Calculated properties

| compound | space group | system | method | remark | result |
|---|---|---|---|---|---|
| As4 Ba2 Sr1 | Fdd2 | Si substituting for As, 16b (0.08, 0, 0.01) | r2SCAN+rVV10 with HSE06 band edges | - | ZPL (h⁺ capture at q = -1) 0.75 eV; d_FC (hole capture, initial charge state -1) 0.21 eV; average phonon energy for hole capture in charge state -1 22 meV; lower bound on the HR factor for hole capture at charge -1 9.5; classical barrier height E_b for nonradiative h⁺ capture at q = -1 0.35 eV; emission maximum assuming radiative hole capture by a center of charge -1 0.54 eV |
| Zn2SiO4 | I-42d | N on O's site | r2SCAN with HSE06 band edges | - | ZPL (h⁺ capture at q = -1) 3.06 eV; d_FC (hole capture, initial charge state -1) 1.06 eV; average phonon energy for hole capture in charge state -1 68 meV; lower bound on the HR factor for hole capture at charge -1 15.5; classical barrier height E_b for nonradiative h⁺ capture at q = -1 0.94 eV; emission maximum assuming radiative hole capture by a center of charge -1 2.00 eV |
| RbMgAsI6 | P312 | Mg on As's site | r2SCAN+rVV10 with HSE06 band edges | further charges may be stable | zero-phonon line for electron capture in charge state 0 1.97 eV; lattice relaxation energy for electron capture by the 0 charge state 1.24 eV; mean energy of the phonons coupled to electron capture by a center of charge 0 14 meV; lower bound to the Huang-Rhys S factor for electron capture at a centre in charge state 0 86.4; configuration-coordinate crossing-point barrier for electron capture by the 0 charge state 0.11 eV; emission maximum assuming radiative electron capture by a center of charge 0 0.73 eV |
| BaTi2O5 | Pnma | interstitial Ba | r2SCAN with HSE06 band edges | further charges may be stable | ZPL (h⁺ capture at q = +1) 3.74 eV; d_FC (hole capture, initial charge state +1) 0.81 eV; average phonon energy for hole capture in charge state +1 79 meV; classical barrier height E_b for nonradiative h⁺ capture at q = +1 2.65 eV; emission maximum assuming radiative hole capture by a center of charge +1 2.93 eV; luminescence band width at room temperature for capture of a hole by the defect with charge +1 0.62 eV |